Simulation summary

FeLi$_2$SiO$_4$ in Pmn2$_1$, No. 31 (T = 300 K) was studied in r2SCAN+U, where its median mean free path of heat-carrying phonons equals 60 nm, its median phonon group velocity (heat-carrying modes) equals 3.5 km/s and its median phonon lifetime (heat-carrying modes) equals 14 ps.

Al$_4$Bi$_2$BaO$_{12}$ in I4/m, No. 87 (T = 600 K) was studied in DFT (r2SCAN), where its median mean free path of heat-carrying phonons equals 25 nm, its median phonon group velocity (heat-carrying modes) equals 2.9 km/s and its median phonon lifetime (heat-carrying modes) equals 8.9 ps.

Within r2SCAN+rVV10, Bi$_2$MgCaSr in Cmc2$_1$, No. 36 (T = 600 K) is found to have a median mean free path of heat-carrying phonons of 13 nm, a median phonon group velocity (heat-carrying modes) of 1.8 km/s and a median phonon lifetime (heat-carrying modes) of 7.3 ps.

Within r2SCAN+U, Co$_2$O$_3$H$_3$Cl in C2/m, No. 12 (T = 300 K) is found to have a median mean free path of heat-carrying phonons of 24 nm, a median phonon group velocity (heat-carrying modes) of 2.9 km/s and a median phonon lifetime (heat-carrying modes) of 7.4 ps.

Within DFT (r2SCAN), wurtzite-derived ZnSiN$_2$ (T = 300 K) is found to have a median mean free path of heat-carrying phonons of 690 nm, a median phonon group velocity (heat-carrying modes) of 4.7 km/s and a median phonon lifetime (heat-carrying modes) of 130 ps.

Within DFT (r2SCAN), rosiaite-type PbSb$_2$O$_6$ (T = 300 K) is found to have a median mean free path of heat-carrying phonons of 11 nm, a median phonon group velocity (heat-carrying modes) of 2.2 km/s and a median phonon lifetime (heat-carrying modes) of 4.8 ps.

Within DFT (r2SCAN), ReSm$_2$O$_5$ in P4/n, No. 85 (T = 300 K) is found to have a median mean free path of heat-carrying phonons of 40 nm, a median phonon group velocity (heat-carrying modes) of 2.5 km/s and a median phonon lifetime (heat-carrying modes) of 15 ps.

MnCa$_3$N$_3$ in Cmcm, No. 63 (T = 300 K) was studied in DFT (r2SCAN), where its median mean free path of heat-carrying phonons equals 26 nm, its median phonon group velocity (heat-carrying modes) equals 3.6 km/s and its median phonon lifetime (heat-carrying modes) equals 6.3 ps.